Calculated properties

Crystal	Symmetry	Case	Method	Remark	γ_surf [J m-2]
Li₂PtF₆	P4₂/mnm	(100) face, 7.0 Å thick layer	HSE06	doubtful: it includes the strain energy of another functional's geometry	1.2
Ba₅Ga	P4/mmm	(110) face, 8.8 Å thick layer	PBEsol	-	0.4
HfRhSi	Pnma	(100) face, 12.9 Å thick layer	PBEsol	-	2.8
WCr5	C2/m	(110) surface, 11.0 Å film	PBEsol	-	3.7
AuZn₅	P-62m	(10-10) face, 12.4 Å thick layer	PBEsol	-	1.1
MgSc₂N	P6₃/mmc	(10-10) face, 8.3 Å thick layer	PET-OMAD-S (machine-learned potential)	-	1.3
L12 Fe3Pt	Pm-3m	(311) surface, 5.5 Å film	r2SCAN	-	2.3
Ti₂Mo₅	R-3m	(0001) face, 12.7 Å thick layer	HSE06	doubtful: it includes the strain energy of another functional's geometry	3.5
Hf₄RuRh₃	I4/mmm	(100) face, 6.8 Å thick layer	HISS	doubtful: it includes the strain energy of another functional's geometry	1.9
LaNi₂GeN	Cmcm	(100) face, 7.3 Å thick layer	PBEsol	-	1.7
ordered Ti₂In₀.₅Ga₀.₅	C2/m	(110) face, 11.4 Å thick layer	r2SCAN+SOC	-	1.9
Nb₂WRuO₈	Cmmm	(010) face, 10.3 Å thick layer	HSE06	doubtful: it includes the strain energy of another functional's geometry	1.1
BaSe₃	Cmcm	(001) face, 5.8 Å thick layer	PET-OMAD-S (machine-learned potential)	-	0.2
Pb₃Sn₂S₃Se₂	I4mm	(100) face, 8.4 Å thick layer	LDA	doubtful: it includes the strain energy of another functional's geometry	0.4
K₂PdTe₂	Immm	(100) face, 10.0 Å thick layer	PET-OMat-S (machine-learned potential)	-	0.5
FeSi2	P4/mmm	(110) surface, 9.5 Å film	MACE-MPA-0 (machine-learned potential)	-	1.6
Ca₆AgGa₅	Cmmm	(010) face, 23.0 Å thick layer	LDA	doubtful: it includes the strain energy of another functional's geometry	0.9
TlMnCl3	Pnma	(010) surface, 7.5 Å film	PBEsol	-	0.2
Mg2Cd3S4Te	R3m	(11-20) surface, 6.3 Å film	r2SCAN+rVV10	-	0.6
ScInS₂	P6₃/mmc	(11-20) face, 7.3 Å thick layer	r2SCAN+SOC	doubtful: it includes the strain energy of another functional's geometry	0.6
YPd3Au4	I4/mmm	(100) surface, 6.1 Å film	PBEsol	-	1.4
Ti6IrCo	I4/mmm	(100) surface, 10.6 Å film	r2SCAN	doubtful	2.0
CaZnSi	P6₃/mmc	(11-20) face, 4.2 Å thick layer	r2SCAN	-	1.1
wurtsalt ZnZrN2	P3m1	(11-20) surface, 4.9 Å film	PBEsol	-	1.7